Calculated properties

[PET-OMAD-S (machine-learned potential)] ordered Cd₀.₅Zn₀.₅Se₀.₇₅Te₀.₂₅ (Pm) (remark: without LO-TO splitting): highest phonon wavenumber at q = 0 (without LO–TO splitting) = 208 1/cm
[HSE06] ordered GaAs₀.₅P₀.₂₅Sb₀.₂₅ (I4̄) (remark: without LO-TO splitting): highest phonon wavenumber at q = 0 (without LO–TO splitting) = 341 1/cm